Computed values

Crystal  Space group  System  Method  Result
monoclinic Os2O5  C2/c  -  r2SCAN  mean Bader atomic volume of osmium 10.7 Å³; mean Bader atomic volume of oxygen 10.9 Å³
orthorhombic HoPS  Pnma  -  r2SCAN  bulk modulus 89.6 GPa
RbGdSe2  R-3m  -  r2SCAN+rVV10  electron density-of-states effective mass 1.1 mₑ; effective DOS Nc (T = 300 K) 2.9e+19 cm^-3; energy of the next same-spin conduction band above the lowest conduction band 0.26 eV; hole effective mass mh* 0.82 mₑ; m*_DOS,h 1.5 mₑ; 300 K effective density of valence-band states NV 4.6e+19 cm^-3
AgMnAuO4  Imma  -  r2SCAN+U  Weiss temperature -52 K
monoclinic Mg16GaAl12  Cm  -  r2SCAN  mean Bader atomic volume of magnesium 8.1 Å³; mean Bader atomic volume of gallium 31.9 Å³; mean Bader atomic volume of aluminum 33.8 Å³
MgSb2O6  P42/mnm  121Sb Mössbauer spectrum  r2SCAN  Sb Mössbauer shift δ (w.r.t. InSb) 8.45 mm/s; electric quadrupole interaction parameter eQV_zz for antimony 1.92 mm/s; electric field gradient Vzz at Sb -4.38 ×10²¹ V/m²; Sb quadrupolar asymmetry parameter ηQ 0.19
BaGe3  P63/mmc  -  r2SCAN  elastic stiffness C11 75.4 GPa; elastic stiffness C12 32.4 GPa; elastic stiffness C13 22.2 GPa; elastic stiffness C33 42.0 GPa; elastic stiffness C44 18.1 GPa
Y3NiSn5  P-62m  -  r2SCAN  per-atom electron population of the occupied Sn(5p) states 2.8; normalized first moment of the occupied Sn 5p projected density of states about EF -3.23 eV